PBEsol on HSE06 geometries gives Mg on Zn's site next to W on In's site in InGaZnO4 (P2/m) (Ga and Zn ordered in rows, charge +1, spin 1, on the In site with 6 O at a mean 2.19 Å, about C1 symmetry, nucleus: In with 6 O at 2.14 to 2.23 Å, 3.34 Å from the atom with the most spin) (remark: sensitive to the k-mesh) a ¹¹⁵In nuclear quadrupole coupling constant of 147 MHz and an atomic spin population (Voronoi partitioning) of 0.027 electrons.
GGA-PBEsol gives Sc at the coincidence interface of Mo(001) with TiN(001) (one solute atom per 0.79 nm², matched at 8:9 surface cells, rotated by 45°, TiN strained by -0.7% and -0.7%) (remark: not checked against measurements; an idealized interface, with no sites tried inside the TiN) an impurity segregation energy from substitutional solution in bulk molybdenum, energetically most favourable site (negative if bound) of -1.24 eV.